Simulation summary

HSE06 hybrid DFT run on WZrC2 (space group P-6) finished: density of states within about 0.4 eV of the Fermi energy = 0.327 states/eV per atom